Calculated properties

Calculations on zinc(II) oxide (ZnO) in P3m1 with DFT (PBEsol) yield a wavenumber of the lowest-lying optical phonon at the Brillouin zone centre (negative if imaginary) of 37.22 cm⁻¹.
With hybrid DFT (HSE06), we obtain for LiSb₃O₄Cl₂ in Amm2 (+3% (100) biaxial strain) (remark: without LO-TO splitting) a top zone-centre optical mode of 587 cm⁻¹.
With hybrid DFT (HSE06), we obtain for Be3MgSeTe3 in R3m (-0.8% uniaxial strain along [0001]) an atomic volume of 23.4 Å³ per atom.
Calculations on Al₂Pt₂AgLa in Cccm with DFT (PBEsol) yield a formation energy per atom of -0.80 eV atom⁻¹.
Calculations on PtSrP in P-6m2 with DFT (PBEsol) yield a basal-plane ρλ of 10.76 10⁻¹⁶ Ω m² and a (ρλ)_c of 70.76 10⁻¹⁶ Ω m².
With DFT (PBEsol), we obtain for Au2In2BiSb in P-4m2 a wavenumber of the lowest-lying optical phonon at the Brillouin zone centre (negative if imaginary) of 42.43 cm⁻¹.
With rVV10, we obtain for bromine chloride (BrCl) in Cmcm (-1% (100) biaxial strain) (remark: doubtful: it relaxed to a cell whose proportions differ from the given one's by over 8%) a strain energy per atom of 0.897 meV/atom and an average in-plane normal stress (+ tensile, − compressive) of -0.494 GPa.
With BLYP, we obtain for AcK₂SbS₄ in P2/m an atomic volume of 30.7 Å³ per atom.
Calculations on GOS (Gd₂O₂S) in P-3m1 (keeping the Er₂O₂S lattice) with DFT (PBEsol) yield a magnetization M of 2.80 μB per atom.
With MACE-MPA-0 (machine-learned potential), we obtain for AlPt₂Pd₂ in C2/m a formation energy per atom of -0.50 eV atom⁻¹.
Calculations on SnNi₂Zr₂ in Cmmm with MACE-MPA-0 (machine-learned potential) yield a shear modulus (VRH average) of 50.98 GPa, an aggregate Young's modulus Y (VRH) of 132.8 GPa, a polycrystalline Poisson's ratio ν (Hill average) of 0.303, a speed of sound (longitudinal, polycrystalline) of 4.789 km s⁻¹, a transverse wave speed cT in a polycrystalline solid of 2.547 km s⁻¹ and a ΘD (elastic) of 325.2 K.
Calculations on TiVC in Cmmm with hybrid DFT (HSE06) (remark: doubtful: it includes the strain energy of another functional's geometry) yield a formation energy per atom of -0.70 eV atom⁻¹.